DFT results

r²SCAN run on glassy InGaZnO4, O atom (bonded to 1 In, 1 Ga and 1 Zn; 2.97 Å from the defect) at an O vacancy (charge +2; the missing O was bonded to 2 Ga and 1 Zn; nearest metals Zn at 1.9 Å, Ga at 2.1 Å, Ga at 2.7 Å, In at 3.6 Å and Ga at 3.8 Å) (remark: such values missed their lab check; a learned potential made the glass; includes a lasting rearrangement of the glass) finished: electric quadrupole coupling constant C_Q of the O-17 nucleus = 4.71 MHz, EFG tensor asymmetry = 0.23
r²SCAN run on amorphous In-Ga-Zn-O (In:Ga:Zn = 1:3:6), O atom (bonded to 4 Zn; 3.27 Å from the defect) at interstitial H (charge +1; as a hydroxyl; nearest metals Zn at 2.4 Å, Zn at 2.5 Å, Zn at 2.7 Å, Ga at 2.9 Å and In at 2.9 Å) (remark: such values missed their lab check; a learned potential made the glass) finished: electric quadrupole coupling constant C_Q of the O-17 nucleus = -0.48 MHz, EFG tensor asymmetry = 0.87